## monoclinic Na2ZrS3 [C2/m, No. 12]
r²SCAN results
energy to give off solid S: 2.77 eV per S atom
mass that the first step gives off as S: 13.7 %

## orthorhombic Ca2Lu2S5 [Amm2, No. 38]
r2SCAN+rVV10 results
remark: the crystal is unstable
energy to give off solid S: 2.21 eV per S atom

## triclinic K4Hf3Sn2S10 [P-1, No. 2]
r2SCAN+rVV10 results
remark: the crystal is unstable
energy to give off solid S: 0.98 eV per S atom

## roquesite (CuInS2)
r2SCAN+rVV10 results
energy to give off solid S: 1.10 eV per S atom
mass that the first step gives off as S: 5.3 %

## tetragonal ThP2S6 [P42/m, No. 84]
r2SCAN+rVV10 results
energy to give off solid S: 0.48 eV per S atom
mass that the first step gives off as S: 26.4 %

## orthorhombic InS [Pnnm]
r2SCAN+rVV10 results
energy to give off solid S: 1.41 eV per S atom
mass that the first step gives off as S: 21.8 %

## NaLa3SnS3 [Pm-3m]
r2SCAN+rVV10 results
remark: the crystal is unstable
energy to give off solid S: 2.69 eV per S atom

## orthorhombic KCuZrS3 [Cmcm, No. 63]
r2SCAN+rVV10 results
energy to give off solid S: 1.78 eV per S atom
mass that the first step gives off as S: 8.3 %